Calculated properties

When O vacancy in the vicinity of the a-SiO2/a-Al2O3 interface (2.6 Å into the amorphous Al2O3 from interface 1) is calculated with HSE06 hybrid DFT (remark: one site in one model; a metastable level; includes a wider rearrangement of the stack; a lower structure may be missing; this method missed its lab check), the (+2/+1) charge transition level above the a-Al2O3 VBM is 4.29 eV.